Computed values

compound & symmetry & system & functional & remark & result \\
\hline
CoTeBr & C2/m & neutral antisite Co on the Te sublattice (Co$_{\mathrm{Te}}$), simulation box of 36 atoms & r²SCAN+rVV10 & doubtful & net μ$_{spin}$ per cell 5 Bohr magnetons; maximum local spin moment 2.308 Bohr magnetons \\
cotunnite HfO$_2$ & Pnma & Gd dopant on a Hf site (Gd$_{\mathrm{Hf}}$), 25% Gd doping & PBEsol+SOC & - & net μ$_{spin}$ per cell 5.966 Bohr magnetons; maximum local spin moment 6.682 Bohr magnetons; magnitude of the largest atomic orbital magnetic moment 0.017 Bohr magnetons \\
LuVO4 & C2/c & Te substituting for V, 1 in 4 & PBEsol & - & net μ$_{spin}$ per cell 1 Bohr magnetons; maximum local spin moment 0.186 Bohr magnetons \\
RbNbAsO5Cl & P4/nmm & neutral Rb vacancy, 36-atom cell & r2SCAN & - & net μ$_{spin}$ per cell 1 Bohr magnetons; maximum local spin moment 0.199 Bohr magnetons \\